Simulation summary

Q: What does HSE12s give for Sc₃Au₂Zn₃ (P6̄2m)?
A: The theoretical energy gap is 0.00 eV.

Task: estimate the WC result for Mg₂Cd₂SSe₃ (P3m1) (-1% biaxial strain in the (11-20) plane).
Answer: theoretical energy gap 1.19 eV

Q: What does PBEsol give for Cs₄SiGeS₆ (Cm) (at 8 GPa)?
A: The theoretical energy gap is 2.42 eV.

Q: What does LDA give for NiPdIn4 (P4/mmm)?
A: The ΔH_mix relative to PdIn₂ (Fm3̄m) and NiIn₂ (Fm3̄m) is 3.078 meV/atom.

Task: estimate the SOGGA result for Cs3NaSe (Pm-3m).
Answer: atomic volume 66.6 A^3/atom

Task: estimate the PBEsol result for CsRbPb2Cl6 (Pmn21) (on the lattice of CsRbPb2Br6).
Answer: mean high-frequency relative permittivity 3.200 and long-wavelength index of refraction (isotropic average) 1.789

Q: What does r2SCAN give for Y3PdAg2 (P-3m1)?
A: The DOS within ~0.2 eV of EF is 0.627 states/eV per atom.

Q: What does WC give for ZrMo3C2N2 (Pmmm) (remark: doubtful: it includes the strain energy of another functional's geometry)?
A: The enthalpy of formation is -0.59 eV atom⁻¹.